Crystal	Space group	Functional	Plasma frequency ωp [eV]	Fermi-surface rms average of vF [×10⁵ m/s]	Bulk resistivity × electron mean free path [×10⁻¹⁶ Ω m²]	Minimum plasma frequency [eV]	Maximum Drude plasma frequency [eV]	Resistivity–mean free path product along the best axis [×10⁻¹⁶ Ω m²]
Al₃GaCa₂	#166	r²SCAN	6.08	8.57	11.8	6.02	6.18	11.6